- anatase TiO2 supercell of 8 formula units with 1 Sc and 1 Sb substituting for Ti, lowest arrangement found, stress-free, space group Cm, the ideal anatase cell's axes a ≤ b: PBEsol on r²SCAN+rVV10 geometries (remark: not checked against measurements) average Born effective charge of Sb along the a axis 5.64 e, average Sb Born charge Z* parallel to b 5.92 e, average c-axis Born charge of antimony 5.31 e, average Born effective charge of O along the a axis -2.96 e, average O Born charge Z* parallel to b -2.92 e, average c-axis Born charge of oxygen -2.61 e
- anatase TiO2 supercell of 8 formula units with 1 Ga and 1 Sb substituting for Ti, lowest arrangement found, stress-free, space group P-42m, the ideal anatase cell's axes a ≤ b: PBEsol on r²SCAN+rVV10 geometries (remark: not checked against measurements) average Born effective charge of Sb along the a axis 4.54 e, average Sb Born charge Z* parallel to b 4.54 e, average c-axis Born charge of antimony 5.76 e, average Born effective charge of O along the a axis -2.91 e, average O Born charge Z* parallel to b -2.91 e, average c-axis Born charge of oxygen -2.59 e